With PBEsol, we obtain for BST50 (space group R3m, No. 160) (-1% biaxial strain in the (0001) plane) a strain along the (0001) plane normal of 0.462 %.
Calculations on ordered Hf₀.₅Zr₀.₅ (space group P6̄m2, No. 187) (+3% biaxial strain in the (0001) plane) with PBEsol yield a strain along the (0001) plane normal of -2.272 %.
Calculations on ordered InSe₀.₇₅S₀.₂₅ (space group P3m1, No. 156) (+1% biaxial strain in the (0001) plane) with PBE+D3(BJ) yield a strain along the (0001) plane normal of -0.807 %.
Calculations on In₃GaSe₃S (space group P3m1, No. 156) (+2.4% biaxial strain in the (0001) plane) with PBE+D3(BJ) yield a strain along the (0001) plane normal of -2.051 %.
With PBE+D3(BJ), we obtain for MoSTe (space group R3m, No. 160) (+1.2% biaxial strain in the (0001) plane) a strain along the (0001) plane normal of -0.757 %.
Calculations on Sn₄Ge₂SeTe₅ (space group P3m1, No. 156) (+1.5% biaxial strain in the (0001) plane) with PBE yield a strain along the (0001) plane normal of -1.616 %.
Calculations on Co3Pd (space group R-3m) (-2% biaxial strain in the (0001) plane) with PBEsol yield a strain along the (0001) plane normal of 1.283 %.
Calculations on WMoSTe3 (space group P3m1) (-2.4% biaxial strain in the (0001) plane) with rev-vdW-DF2 yield a strain along the (0001) plane normal of 1.207 %.
Calculations on TiNbAlC (space group P-6m2) (-1% biaxial strain in the (0001) plane) with PBEsol yield a strain along the (0001) plane normal of 0.650 %.
Calculations on ordered Mg₀.₅Zn₀.₅O (space group R3m, No. 160) (+3% biaxial strain in the (0001) plane) with PBE yield a strain along the (0001) plane normal of -1.993 %.
Calculations on YTiZr₂ (space group P3m1, No. 156) (-1% biaxial strain in the (0001) plane) with PBE yield a strain along the (0001) plane normal of 0.780 %.
With PBEsol, we obtain for AgAl (space group R3̄m, No. 166) (+1.2% biaxial strain in the (0001) plane) a strain along the (0001) plane normal of -0.782 %.